Computed values

Calculations on As₂MoV in Pmc2₁ with r²SCAN yield an unsigned quadrupole coupling constant (QCC) of Mo of 3.16 MHz and a highest NQR transition frequency for Mo of 0.934 MHz.
With r²SCAN, we obtain for PdCu2Al4 in I4/mmm an unsigned quadrupole coupling constant (QCC) of Cu of 12.3 MHz, a highest NQR transition frequency for Cu of 6.17 MHz, a V_zz(Al) of 2.25 ×10²¹ V/m², an EFG asymmetry parameter η at the Al site of 0.43, an unsigned quadrupole coupling constant (QCC) of Al of 7.96 MHz and a highest NQR transition frequency for Al of 2.31 MHz.
Calculations on KNiPuS₃ in Cmcm with r²SCAN yield an unsigned quadrupole coupling constant (QCC) of Ni of 43.3 MHz and a highest NQR transition frequency for Ni of 22.0 MHz.
With r²SCAN, we obtain for NbNi₆Zr in P6̄m2 an unsigned quadrupole coupling constant (QCC) of Nb of 46.6 MHz and a highest NQR transition frequency for Nb of 7.76 MHz.
Calculations on B₆Ba₂CaO₁₂ in R3̄ with r²SCAN yield an unsigned quadrupole coupling constant (QCC) of Ca of 2.77 MHz, a highest NQR transition frequency for Ca of 0.594 MHz, a V_zz(B) of 2.56 ×10²¹ V/m², an EFG asymmetry parameter η at the B site of 0.65, an unsigned quadrupole coupling constant (QCC) of B of 2.51 MHz and a highest NQR transition frequency for B of 1.34 MHz.
With r²SCAN, we obtain for GaGeRu₂ in P4/mmm an unsigned quadrupole coupling constant (QCC) of Ga of 3.96 MHz, a highest NQR transition frequency for Ga of 1.98 MHz, a V_zz(Ge) of -0.90 ×10²¹ V/m², an EFG asymmetry parameter η at the Ge site of 0.00, an unsigned quadrupole coupling constant (QCC) of Ge of 4.28 MHz and a highest NQR transition frequency for Ge of 0.713 MHz.
Calculations on Br₂Cl₄K₂Np in I4/mmm with r2SCAN+U yield an unsigned quadrupole coupling constant (QCC) of Br of 43.4 MHz, a highest NQR transition frequency for Br of 21.7 MHz, a V_zz(Cl) of 2.52 ×10²¹ V/m², an EFG asymmetry parameter η at the Cl site of 0.29, an unsigned quadrupole coupling constant (QCC) of Cl of 4.98 MHz and a highest NQR transition frequency for Cl of 2.53 MHz.
With r²SCAN, we obtain for MgNiPtGa in I-4m2 an unsigned quadrupole coupling constant (QCC) of Ni of 1.57 MHz, a highest NQR transition frequency for Ni of 0.786 MHz, a V_zz(Ga) of -1.21 ×10²¹ V/m², an EFG asymmetry parameter η at the Ga site of 0.00, an unsigned quadrupole coupling constant (QCC) of Ga of 5.00 MHz and a highest NQR transition frequency for Ga of 2.50 MHz.
Calculations on NiO₆V₂ in P4₂/mnm with r2SCAN+U yield an unsigned quadrupole coupling constant (QCC) of V of 3.86 MHz and a highest NQR transition frequency for V of 0.811 MHz.
Calculations on AlMo4S8 in F-43m with r²SCAN yield an unsigned quadrupole coupling constant (QCC) of Mo of 1.78 MHz and a highest NQR transition frequency for Mo of 0.534 MHz.
With r²SCAN, we obtain for BaN₂ in I4/mmm an unsigned quadrupole coupling constant (QCC) of N of 0.454 MHz and a highest NQR transition frequency for N of 0.341 MHz.
Calculations on Ge₃Pt₄ScSr₂ in P4̄m2 with r²SCAN yield an unsigned quadrupole coupling constant (QCC) of Sc of 12.3 MHz and a highest NQR transition frequency for Sc of 2.64 MHz.
With r²SCAN, we obtain for Sc2MnZnC in P4/mmm an unsigned quadrupole coupling constant (QCC) of Mn of 124 MHz, a highest NQR transition frequency for Mn of 37.3 MHz, a V_zz(Zn) of -0.91 ×10²¹ V/m², an EFG asymmetry parameter η at the Zn site of 0.00, an unsigned quadrupole coupling constant (QCC) of Zn of 2.70 MHz and a highest NQR transition frequency for Zn of 0.809 MHz.
Calculations on Al₂Ba₂Si₂Sr in Immm with r²SCAN yield an unsigned quadrupole coupling constant (QCC) of Sr of 18.9 MHz, a highest NQR transition frequency for Sr of 2.89 MHz, a V_zz(Al) of 1.54 ×10²¹ V/m², an EFG asymmetry parameter η at the Al site of 0.83, an unsigned quadrupole coupling constant (QCC) of Al of 5.46 MHz and a highest NQR transition frequency for Al of 1.48 MHz.
With r²SCAN, we obtain for Au₁₀BaLa in Pmmm an unsigned quadrupole coupling constant (QCC) of La of 63.6 MHz and a highest NQR transition frequency for La of 13.6 MHz.
With r2SCAN+rVV10, we obtain for Cl₆KRbZn₂ in C2/c an unsigned quadrupole coupling constant (QCC) of K of 1.35 MHz, a highest NQR transition frequency for K of 0.767 MHz, a V_zz(Zn) of 6.44 ×10²¹ V/m², an EFG asymmetry parameter η at the Zn site of 0.11, an unsigned quadrupole coupling constant (QCC) of Zn of 19.0 MHz and a highest NQR transition frequency for Zn of 5.69 MHz.